Calculated properties

formula; symmetry; case; method; remark; result; lab value
Se; Pbam; -; DFT-PBEsol; -; density of states within about 0.2 eV of the Fermi level 0.487 states/eV per atom; -
AlNiLa2O6; P4/mmm; -; DFT-PBE; -; "density of states within about 0.2 eV of the Fermi level 0.104 states/eV per atom; spin polarisation near the Fermi level 1.07 %"; -
ReMoS4; -; two-dimensional crystal, lattice fixed to that of MoReSe4; DFT-PBEsol; -; density of states within about 0.2 eV of the Fermi level 0.468 states/eV per atom; -
Hf3ZrN4; C2/m; +3% uniaxial strain along [010], other dimensions held; DFT-PBEsol; -; "density of states within about 0.2 eV of the Fermi level 0.318 states/eV per atom; energy relative to the unstrained cell 14.74 meV/atom; uniaxial stress, positive in tension 13.44 GPa"; -
alpha-iron; -; -; DFT-PBEsol; -; "density of states within about 0.2 eV of the Fermi level 0.940 states/eV per atom; mean Fermi velocity 4.131 10⁵ m/s; spin polarisation near the Fermi level 46.57 %; shear modulus (Hill average) 105.2 GPa; Young's modulus (Hill average) 273.8 GPa; elastic constant C11 329.8 GPa"; shear modulus 81.6 GPa (293 K, soft), Young's modulus 207 GPa (annealed), C11 241 GPa (α, 298 K)
FeCo; P4/nmm; -; DFT-PBE; -; "density of states within about 0.2 eV of the Fermi level 0.770 states/eV per atom; mean Fermi velocity 3.849 10⁵ m/s; spin polarisation near the Fermi level -22.54 %; largest spin moment on one atom 2.386 μB"; Fe0.5Co0.5 (B2, Pm-3m): ordered moment 3 μB (for Fe, ordered alloy, approximate value, polarised neutron diffraction)
CuSn2ZnO4; P4mm; -; PBE+D3(BJ); doubtful; density of states within about 0.2 eV of the Fermi level 0.331 states/eV per atom; -
BiAg3; Pm-3m; -; DFT-PBE; -; "density of states within about 0.2 eV of the Fermi level 0.294 states/eV per atom; mean Fermi velocity 11.01 10⁵ m/s"; -
Ag2CoGeO4; P-3m1; -; PBE+D2; -; density of states within about 0.2 eV of the Fermi level 0.317 states/eV per atom; -
Rb2WTlF6; Fm-3m; -; rev-vdW-DF2; -; density of states within about 0.2 eV of the Fermi level 1.594 states/eV per atom; -
Al7Cu; C2/m; pressurized to 1.5 GPa; DFT-PBEsol; -; density of states within about 0.2 eV of the Fermi level 0.371 states/eV per atom; -
Ta3Ge2Si4; Fmm2; -; DFT-r2SCAN; -; density of states within about 0.2 eV of the Fermi level 0.253 states/eV per atom; -
VNbTi2Si4; Pmmm; at 2.5 GPa; DFT-r2SCAN; -; density of states within about 0.2 eV of the Fermi level 0.551 states/eV per atom; -
Au3Pd; I4/mmm; +1.5% strain along the [001] axis, no transverse cell relaxation; DFT-r2SCAN; -; "density of states within about 0.2 eV of the Fermi level 0.306 states/eV per atom; mean Fermi velocity 9.631 10⁵ m/s; uniaxial stress, positive in tension 2.654 GPa"; -
VTaTiN3; Imm2; -; DFT-r2SCAN; -; density of states within about 0.2 eV of the Fermi level 0.539 states/eV per atom; -
ReMoSe4; -; two-dimensional crystal, ε_biax = -1% in plane; DFT-r2SCAN; -; density of states within about 0.2 eV of the Fermi level 0.367 states/eV per atom; -